* HgZrPd (space group P4/nmm): r²SCAN average volume per atom 19.8 A^3/atom
* InGa2P2Sb (space group Imm2), under uniaxial strain of -0.75% in the [010] direction: HSE min. optical phonon freq. at Γ (imag. as negative) 53.45 cm⁻¹